Calculated properties

Crystal, Symmetry, Case, Functional, Remark, Result
Si-terminated fluorite NiSi2(111) under a thin melt-quenched Ta layer, -, "layer of 26 atoms per nm², mean of 2 samples, cut with its top layer 0.78 Å above the next (Ni) layer, 151 Å² surface cell", LAK + Boltzmann transport, "the same calculation in r2SCAN missed its lab check on pure metals; a learned potential made the layer; so thin a layer can crystallize, which makes the result depend on the cell", "diffuseness 1 - p of electron scattering (share of drift momentum lost, 0 if specular) 0.773; added resistivity times thickness per surface of a thick film 24.23 μΩ cm nm"
the gas-phase addition MoO2F2 + H2 → MoH(O)(OH)F2, -, -, ωB97X-D3(BJ), -, Hirshfeld charge on the Mo in the product 0.98 e
individual Re atom on substrate-free graphene with an isolated C monovacancy, -, -, rev-vdW-DF2 on r²SCAN+rVV10 geometries, not checked against measurements; assumes that the spin changes freely; leaving the opening costs more, barrier to pass through the sheet from where it lands 3.82 eV
MgO, Fm-3m, "primary knock-on oxygen atom, bonded to 6 Mg, 184-atom cell at 0 K, kicked about 3° off [100], 3° from pointing at a bonded neighbour, on a line that passes 0.1 Å from the Mg atom 2.1 Å ahead, one trajectory after a recoil of 106 eV", HSE06 on r²SCAN geometries, not checked against measurements, energy stored in the relaxed damage 9.76 eV
pseudomorphic Ag overlayer on Hf(0001), -, 1 monolayer, r²SCAN+rVV10, the slab's magnetism may be an artefact, work function 3.46 eV; shortest distance from the first layer to substrate Hf 2.91 Å; magnitude of the top layer's Hirshfeld spin moment per atom 0.00 μB; top layer's d-band centre relative to the Fermi level -4.82 eV
densified amorphous SiO2, -, "one Ne atom, at one cell's bottleneck, in a ring of 10 Si and 10 O atoms, centred 1.84 Å from the nearest atom of the undisturbed glass, closest contact Ne to O 2.28 Å", r²SCAN on r²SCAN+rVV10 geometries, not checked against measurements; the glass is a bond-switching model, "barrier to permeation (highest point of the easiest path through the glass, relative to the free gas) 0.89 eV; barrier to diffusion (highest point of the easiest path through the glass, relative to the lowest site) 0.92 eV"
amorphous In-Ga-Zn oxide (In:Ga:Zn = 1:3:2), -, "O atom (neighbours Ga at 1.83 Å (which has 4 O), Ga at 1.84 Å (4 O)), defect-free, quenched sample 3", r²SCAN ΔSCF, not checked against measurements; a learned potential made the glass, core-level O 1s binding-energy shift (relative to its element's mean in the defect-free film) -0.36 eV
non-crystalline AlOF, -, "reaction Al(acac)3* → Al vacancy + Al(acac)3(g) at a top Al atom (originally bonded to 4 F and 2 O), in a rebuilt form of the surface, 1.39 nm² cell", r²SCAN+rVV10, not checked against measurements; a state may be metastable; crowded by its periodic images; one site of one small amorphous model, desorption energy of the etch product 3.24 eV
SiCl3I_ads → SiCl2I_ads + Cl_ads on silicon-terminated TiSi2(111) with the C54 structure, -, -, rev-vdW-DF2, not checked against measurements, reaction energy (each species adsorbed separately) -0.89 eV
reaction 13/6 MoSi2(s) + Mo((CH3)3CN)2(N(CH3)2)2(g) → Si3N4(s) + 19/6 MoC(s) + 4/3 SiC(s) + 15/2 CH4(g), -, -, RPBE//rev-vdW-DF2, "this method missed its lab check, putting depositions too far uphill", electronic reaction energy -8.23 eV; reaction free energy with each gas at 1 bar (200 °C) -12.43 eV; reaction free energy with each gas at 1 bar (300 °C) -13.14 eV; reaction free energy with each gas at 1 bar (400 °C) -13.85 eV
h-BN, P63/mmc, substitutional Ga on the B site, DD-RSH-CAM, -, highest stable charge 1 e; lowest stable charge -2 e
SiC, F-43m, "90° Shockley partial dislocation, Burgers vector 1/6⟨112⟩, line along ⟨110⟩, glide plane (111), core structure: glide set, with the double-period reconstruction, dipole array with cores 15 Å apart", r2SCAN, not checked against measurements, smallest bond angle (at the Si core) 94 degrees; largest bond angle (at the Si core) 134 degrees; lowest change in an atom's Voronoi volume from the bulk (at the Si core) -5.2 %; highest change in an atom's Voronoi volume from the bulk (at the Si core) 13.9 %